| Compound | Space group | Case | Method | Result |
|---|---|---|---|---|
| intermetallic Ag7Pb3 | #12 | at 10 GPa | EAM (force field) | volume per atom 18.8 Å3/atom |
| NaOsBr6 (sodium osmium bromide) | #166 | at 1 GPa | r²SCAN | volume per atom 33.4 Å3/atom |
| intermetallic Cd2RhAl3 | #166 | at 10 GPa | PET-OMat-S (machine-learned potential) | isotropic shear modulus μ (Hill approximation) 52.22 GPa; E_Hill 139.1 GPa; second-order elastic constant C11 186.5 GPa; second-order elastic constant C12 94.03 GPa; second-order elastic constant C13 110.7 GPa; second-order elastic constant C33 257.3 GPa |
| ordered Si0.5Sn0.5 | #186 | +2% biaxial strain in the (0001) plane | WC | frequency of the lowest Γ-point optical mode (negative values denote imaginary frequencies) 45.66 cm⁻¹ |